Simulation summary

Si(100)-(2×1), with one H on each dimer atom, band of the Si-H stretch of SiH bonded to three Si (the lower in wavenumber of 2 such; 3 modes per cell) at the reacting site after the step Si-H* + Hf(MeCp)2Me(OMe) → Si-Hf(MeCp)2(OMe)* + CH4, 1.2 nm² cell; DFT-PBEsol (remark: the product may have lower forms); intensity-weighted mean harmonic frequency 2072 cm-1
trisilylamine adsorbed on aminated monoclinic HfO2(001), with 3.8 bridging NH2 and 3.8 bridging OH per nm², not dissociated, surface concentration 0.95E14 cm-2; RPBE-D3//r2SCAN+rVV10 (remark: not checked against measurements; the surface is metastable, as it has a lower form); adsorbate binding energy E_b (more negative = stronger binding) -0.41 eV
4H-silicon carbide in P6₃mc, substitutional titanium on the silicon site adjacent to hydrogen in an interstitial position, 4H polytype, charge 0, spin 1/2, on the quasi-cubic site of Si, about Cs symmetry, nucleus: Si with 4 C at 1.84 to 1.93 Å, 2.83 Å from the atom with the most spin; r2SCAN on HSE06 geometries (remark: this charge is never the stable one); Voronoi spin population of the atom 0.017 electrons
single adatom of Co on Mo(110) with one quarter of its top-layer sites taken by Mn; DFT-PBEsol (remark: not checked against measurements; the added element's arrangement is assumed); adatom–substrate atom exchange barrier 0.934 eV